DFT results

r²SCAN+U run on Pt2CrTiO6 (Pm) finished: largest atomic moment = 2.41 μB, magnetisation = 0.00 T, size of the spin polarisation at Fermi level = 38 %, lead of parallel spins over the best other order = -28 meV per magnetic atom